Computed values

crystal	symmetry	system	functional	remark	result
B-Nb2O5	C2/c	phosphorus substitutional on niobium	r2SCAN with HSE06 band edges	such peaks were too low in GaN	emission peak if radiative (hole capture at charge -2) 2.78 eV
the gas-phase dissociative ionization e⁻ + RuBr2(CO)2 → RuBr2(CO) + CO⁺ + 2 e⁻	-	-	PBE0-D3(BJ)//ωB97X-D3(BJ)	not checked against measurements	thermochemical threshold energy at 0 K 15.75 eV
clean Ag(111) surface	-	surface Ag atom (bonded to 9 Ag; level with the surface's top heavy atom; one of 16 alike)	r2SCAN on r2SCAN+rVV10 geometries	-	Bader charge of Ag (ground state) -0.03 e; Bader charge of Ag (with the core hole, counting its charge) 0.37 e
a single Cl adatom on bare β-Mo2N(001)	-	-	rev-vdW-DF2	the same calculation in r2SCAN+rVV10 missed its lab check on barriers	hopping diffusion barrier in the easiest direction 0.233 eV; hopping diffusion barrier in the second easiest direction 0.294 eV
polar orthorhombic (Pca21) Hf0.75Zr0.25O2 with Sc on 6.25% of the cation sites and compensating vacancies on 1.56% of the O sites	-	stress-free, one quasi-random Hf23Zr7Sc2O63 cell	r2SCAN+rVV10	-	effective coordination number of O 3.4; mean bond length of O 2.131 Å
GaP	-	silicon–vacancy defect pair (Si_Ga–v_P), minimum-energy configuration at every charge state	DD-r2SCAN	the pair may not be bound; not checked against measurements	lowest principal value of the elastic dipole (positive if it expands the crystal) (charge +2, Fermi level at the valence band top) 0.6 eV; middle principal value of the elastic dipole (positive if it expands the crystal) (charge +2, Fermi level at the valence band top) 0.6 eV; highest principal value of the elastic dipole (positive if it expands the crystal) (charge +2, Fermi level at the valence band top) 1.5 eV
gaseous tantalum pentabromide (TaBr5)	-	Ta atom (bonded to 5 Br), single molecule in vacuum	PBEsol ΔSCF on r2SCAN+rVV10 geometries	its lab check passed, but lacked some of these elements; less sure for a transition metal in a compound	core-level Ta 4f7/2 binding-energy shift (relative to Ta bonded to 5 Cl in gaseous TaCl5) -0.65 eV
the gas-phase reaction La(OtBu)3 → La(OtBu)2 + OtBu	-	-	ωB97M-V//PBE0-D3(BJ)	not checked against measurements	bond dissociation enthalpy at 298 K 460.4 kJ/mol; Gibbs energy of reaction at 298 K and 1 bar 405 kJ/mol; Gibbs energy of reaction at 500 K and 1 bar 364 kJ/mol; Gibbs energy of reaction at 700 K and 1 bar 323 kJ/mol